First-principles data

Ba2RhAg (space group P21/m) was studied in r²SCAN, where its reflectance at 450 nm equals 51 %, its reflectance at 550 nm equals 48 %, its reflectance at 633 nm equals 49 % and its reflectance at 650 nm equals 49 %.